DFT results

crystal; symmetry; system; method; volume per atom [Å³ per atom]
Co2Ni2Cu3; Imm2, No. 44; -0.5% uniaxial deformation along [001]; MACE-MPA-0 (machine-learned potential); 11.3